Calculated properties

Q: What does r2SCAN+rVV10 give for the band of the Si-O stretch of OH bonded to Si (mixed with the motion of the slab's own bonds; one mode per cell) at the reacting site before the step O-HfCl3* + MeOH → O-HfCl2(OMe)* + HCl (earlier: HfCl4 binds at O-H and loses Cl as HCl) on hydroxylated α-cristobalite SiO₂(101) (single silanols, 4.9 OH/nm²) (in-plane cell area of 1.6 nm²)?
A: The average length of the bonds undergoing the stretching vibration is 1.619 angstrom, the Cartesian interatomic force constant along the bond is 27.7 eV/Å² and the proportion of the band due to the named motion is 64 %.